Bi$_4$MnTe$_7$ (space group C2/m); r2SCAN+rVV10; shear modulus 16.9 GPa; Young's modulus 43.2 GPa; Poisson ratio 0.28; density 7.36 g/cm³; hydrostatic bulk modulus 31.8 GPa; universal anisotropy index 1.1
Sc$_4$FePt$_3$ (space group P4/mmm); r2SCAN meta-GGA; width of hyperbolic range 0.00 eV; mean interband ε2 from 800 to 2500 nm 19
FrMgInF$_6$ (space group Imma); r2SCAN meta-GGA; field gradient Vzz (Fr) -3.10 ×10²¹ V/m²; field gradient's asymmetry (Fr) 0.60; field gradient Vzz (Mg) -1.48 ×10²¹ V/m²; field gradient's asymmetry (Mg) 0.01; quadrupole coupling size (Mg) 7.14 MHz; highest NQR line (Mg) 2.14 MHz
Mg$_2$MoGa$_3$ (space group Cmcm); r2SCAN meta-GGA; mean interband ε2 from 800 to 2500 nm 17